Al2PAs in R3m, +1.5% biaxial strain in the (0001) plane
functional: DFT-PBEsol
out-of-plane strain normal to (0001): -0.804 %